DFT results

Q: What does r²SCAN give for interstitial W in α-alumina (spin state with total moment 0 μB for defect charge +6 and 1 μB for defect charge +5, metastable form of the defect at charge +5) (remark: the same atoms are lower as another defect; one charge is never the lowest (negative U); an unsure charge correction; one charge would lose its carrier to a band)?
A: The total mass-weighted distortion ΔQ (+6/+5) is 1.10 amu^½ Å and the largest atomic displacement between the +6 and +5 charge states is 0.07 Å.